First-principles data

amorphous indium zinc oxide with an atomic In:Zn ratio of 2:1, O atom (bonded to 4 In; 3.24 Å from the defect) at an O vacancy holding one H (charge -1; as H on metal; the missing O was bonded to 3 In; nearest metals In at 2.0 Å, In at 2.0 Å, In at 2.2 Å, In at 3.3 Å and In at 3.8 Å) by r2SCAN (remark: such values missed their lab check; a learned potential made the glass; the structure isn't a minimum in HSE06; it may ionize in a larger cell; metals trap two of the electrons, and in HSE06 such forms are almost never as stable as charge +1; includes a lasting rearrangement of the glass) => ¹⁷O C_Q 2.30 MHz, electric-field-gradient (EFG) asymmetry η 0.73
pair of neutral Y and Ru atoms in vacuum, head-on approach along the lowest potential curve found, at the stated c.m. energy by scalar-relativistic LDA (remark: not checked against measurements) => distance of closest approach at 1 eV 1.589 Å, distance of closest approach at 3 eV 1.553 Å, distance of closest approach at 10 eV 1.464 Å, distance of closest approach at 30 eV 1.320 Å, distance of closest approach at 100 eV 1.109 Å, distance of closest approach at 300 eV 0.900 Å